Within r²SCAN+rVV10, the band of the symmetric Mo-F stretch of F bonded to three Mo (one mode per cell) at the reacting site before the step F* + H* → HF (earlier: HF dissociates at a bond to H) on bare Mo(110) surface (cell area 1.1 nm²) is found to have a bond length averaged over the stretching bonds of 2.213 Å and a longitudinal Cartesian force constant between the bonded atoms of 4.7 eV/Å². Within LAK on r²SCAN geometries, an O atom (neighbours Ga at 1.89 Å (which has 4 O), In at 2.19 Å (4 O), In at 2.20 Å (6 O), In at 2.57 Å (5 O); 3.39 Å from the defect) at an O vacancy (charge +1; the missing O was bonded to 1 In, 1 Ga and 2 Zn; nearest metals Ga at 1.8 Å, In at 2.0 Å, Zn at 2.6 Å, Zn at 2.8 Å and Zn at 2.9 Å) in a-InGaZnO (In:Ga:Zn = 3:1:2) (remark: not checked against measurements; a learned potential made the glass; the structure isn't a minimum in HSE06; this form is never the stable one in HSE06) is found to have a contact hyperfine parameter for O-17 of -48.0 MHz, an oxygen-17 principal hyperfine parameter A of smallest magnitude of -36.9 MHz, an intermediate-magnitude ¹⁷O A-tensor principal component of -37.1 MHz and a largest-magnitude principal value of the ¹⁷O hyperfine tensor of -69.9 MHz. Within rev-vdW-DF2, bromine transfer from adsorbed SiBr4 to the Si-terminated TiSi(210) surface (b < c < a setting) to form adsorbed SiBr3 (remark: this method missed its lab check; the saddle is mainly another motion than the bond's breaking) is found to have a reaction barrier measured from the adsorbed reactant of 0.17 eV and a TS energy vs. gas-phase reactant of -0.62 eV. Within HISS, N replacing O in OZn (spin state with total moment 2 μB for defect charge +1 and 1 μB for defect charge 0) (remark: one charge is never the lowest (negative U); such barriers missed their lab check, and real ones can be far lower) is found to have an activation barrier for capture of an electron at charge +1, Marcus model of 0.57 eV, a classical activation energy for hole capture at charge 0, from the CC diagram of 0.00 eV and a Marcus-theory energy barrier to hole capture, initial charge 0 of 0.01 eV. Within rev-vdW-DF2//r²SCAN+rVV10, HfCl4 adsorbed on a full inhibitor layer of butylphosphonic acid (bound by BuPO3H2 + OH* → PC4H10O3* + H2O; 4.7 per nm²) on amorphous Ta2O5 with 4.7 OH per nm² (1.27 nm² cell) (remark: not checked against measurements; one patch of a glass that a learned potential made; the slab has a lower form) is found to have an adsorption energy for molecular (undissociated) adsorption, negative if favorable of -0.43 eV. MoO2Cl2 adsorbed on a full inhibitor layer of hexanethiol (bound by HexSH + OH* → C6H13S* + H2O; 4.5 per nm²), less one molecule per cell, on a-Al2O3 (7.2 OH/nm²) (1.11 nm² supercell) was studied in transition-state theory on HSE06-D3(BJ)//r²SCAN+rVV10 (remark: not checked against measurements; one patch of a glass that a learned potential made; the slab has a lower form; with estimated vibrations), where its log10 of the molecular desorption rate constant in s⁻¹ at 250 °C equals 11.5 and its log10 of the molecular desorption rate constant in s⁻¹ at 400 °C equals 12.6. Al at the Σ9 (114)[1-10] symmetric tilt grain boundary in fcc Ir (one solute atom per 1.25 nm²) was studied in RPBE (remark: the same calculation in r2SCAN missed its lab check), where its solute binding energy at the most stable site relative to a substitutional site in bulk Ir, negative if bound equals -0.36 eV. the gas-phase dissociative ionization e⁻ + ClF4 → ClF3⁺ + F + 2 e⁻ was studied in r²SCAN-D4//ωB97X-D3(BJ) (remark: not checked against measurements), where its thermochemical onset at 0 K equals 13.23 eV.